ordered Ba₀.₅Sr₀.₅TiO₃ (Pmm2, #25) (at 3 GPa) was studied in DFT (PBE), where its theoretical band gap equals 1.88 eV. Experiment gives Ba0.5Sr0.5TiO3 (alloy, Pm-3m) an optical gap of 3.05 eV (film, spin-coated at 5500 rpm on Si(100), annealed 850 C, reflectance Tauc plot). Within DFT (PBE), silver (Ag) is found to have a density of states within about 0.2 eV of the Fermi level of 0.275 states/eV per atom, a mean Fermi velocity of 13.90 10⁵ m/s, a shear modulus (Hill average) of 27.89 GPa, a Young's modulus (Hill average) of 75.95 GPa, an elastic constant C11 of 111.6 GPa and an elastic constant C12 of 81.49 GPa. Experiment gives it a shear modulus of 30.3 GPa (fcc), a Young's modulus of 76 GPa (fcc, 293 K), a C11 of 122 GPa (cubic, 298 K) and a C12 of 89.7 GPa (single crystal, 293 K, isothermal). Within RPBE, TiTaRuPt (Pmmm) is found to have a volume of 16.1 Å³ per atom. 4H-silicon was studied in Tersoff (force field), where its shear modulus (Hill average) equals 51.87 GPa, its Young's modulus (Hill average) equals 132.2 GPa, its elastic constant C11 equals 172.1 GPa, its elastic constant C12 equals 69.52 GPa, its elastic constant C13 equals 51.80 GPa and its elastic constant C33 equals 189.8 GPa. Measurements on Si (Fd-3m) find a shear modulus of 66.6 GPa (isotropic aggregate from single-crystal elastic data) and a Young's modulus of 179 GPa.